DFT results

single Si adatom on the Mo(100) surface
functional: transition-state theory on PBEsol
remark: the same calculation in r2SCAN+rVV10 missed its lab check on barriers
single-path hopping rate in the second most favourable direction at 25 °C: 3.6e-23 s⁻¹
single-path hopping rate in the second most favourable direction at 100 °C: 4.7e-16 s⁻¹
single-path hopping rate in the second most favourable direction at 250 °C: 6.1e-08 s⁻¹
single-path hopping rate in the second most favourable direction at 400 °C: 0.0019 s⁻¹

one Al adatom on the Cu(110) surface biaxially compressed by 1.5%
functional: transition-state theory on r2SCAN+rVV10
remark: not checked against measurements
single-path hopping rate in the second most favourable direction at 25 °C: 1.2e-07 s⁻¹
single-path hopping rate in the second most favourable direction at 100 °C: 0.0011 s⁻¹
single-path hopping rate in the second most favourable direction at 250 °C: 36 s⁻¹
single-path hopping rate in the second most favourable direction at 400 °C: 12000 s⁻¹

Cl/α-quartz SiO<sub>2</sub>(0001) (single adatom, bare siloxane-terminated surface)
functional: transition-state theory on HSE06//r2SCAN+rVV10
remark: the same calculation in r2SCAN+rVV10 missed its lab check on barriers; the prefactor is assumed, and may be tenfold off; only a scale, as the barrier is under 3 kT
single-path hopping rate in the second most favourable direction at 25 °C: 1.8e+12 s⁻¹
single-path hopping rate in the second most favourable direction at 100 °C: 2.9e+12 s⁻¹
single-path hopping rate in the second most favourable direction at 250 °C: 5.4e+12 s⁻¹
single-path hopping rate in the second most favourable direction at 400 °C: 8.1e+12 s⁻¹

single Na adatom on the Rh(110) surface
functional: transition-state theory on PBEsol
remark: the same calculation in r2SCAN+rVV10 missed its lab check on barriers
single-path hopping rate in the second most favourable direction at 25 °C: 83000 s⁻¹
single-path hopping rate in the second most favourable direction at 100 °C: 2.7e+06 s⁻¹
single-path hopping rate in the second most favourable direction at 250 °C: 1.4e+08 s⁻¹
single-path hopping rate in the second most favourable direction at 400 °C: 1.3e+09 s⁻¹

a single Sn adatom on Ru(10-10)
functional: transition-state theory on RPBE with PBEsol's prefactor
remark: the same calculation in r2SCAN+rVV10 missed its lab check on barriers; the program warned about an electronic state; the slab's magnetism may be an artefact
single-path hopping rate in the second most favourable direction at 25 °C: 7.8e-05 s⁻¹
single-path hopping rate in the second most favourable direction at 100 °C: 0.15 s⁻¹
single-path hopping rate in the second most favourable direction at 250 °C: 880 s⁻¹
single-path hopping rate in the second most favourable direction at 400 °C: 110000 s⁻¹

a single In adatom on bare cubic TaN(100), distorted
functional: transition-state theory on RPBE with rev-vdW-DF2's prefactor
remark: the same calculation in r2SCAN+rVV10 missed its lab check on barriers; a soft, vacancy-free slab, unlike the real crystal
single-path hopping rate in the second most favourable direction at 25 °C: 1.8e+06 s⁻¹
single-path hopping rate in the second most favourable direction at 100 °C: 2.7e+07 s⁻¹
single-path hopping rate in the second most favourable direction at 250 °C: 6e+08 s⁻¹
single-path hopping rate in the second most favourable direction at 400 °C: 3.3e+09 s⁻¹

a single O adatom on Ir(110)
functional: transition-state theory on PBEsol
remark: the same calculation in r2SCAN+rVV10 missed its lab check on barriers
single-path hopping rate in the second most favourable direction at 25 °C: 1.1e-07 s⁻¹
single-path hopping rate in the second most favourable direction at 100 °C: 0.0012 s⁻¹
single-path hopping rate in the second most favourable direction at 250 °C: 47 s⁻¹
single-path hopping rate in the second most favourable direction at 400 °C: 17000 s⁻¹

a single In adatom on Si(100)-(2×1), with one H on each dimer atom
functional: transition-state theory on HSE06//r2SCAN+rVV10 with r2SCAN+rVV10's prefactor
remark: the same calculation in r2SCAN+rVV10 missed its lab check on barriers; may depend on the cell and k-mesh
single-path hopping rate in the second most favourable direction at 25 °C: 2e+07 s⁻¹
single-path hopping rate in the second most favourable direction at 100 °C: 1.6e+08 s⁻¹
single-path hopping rate in the second most favourable direction at 250 °C: 1.8e+09 s⁻¹
single-path hopping rate in the second most favourable direction at 400 °C: 6.7e+09 s⁻¹